Calculated properties

According to r2SCAN, monoclinic Zr3CoZn (space group C2/m) has a field gradient Vzz (Co) of 6.73 ×10²¹ V/m², a field gradient's asymmetry (Co) of 0.28, a quadrupole coupling size (Co) of 68.3 MHz, a highest NQR line (Co) of 14.5 MHz, a field gradient Vzz (Zn) of 1.83 ×10²¹ V/m² and a field gradient's asymmetry (Zn) of 0.51.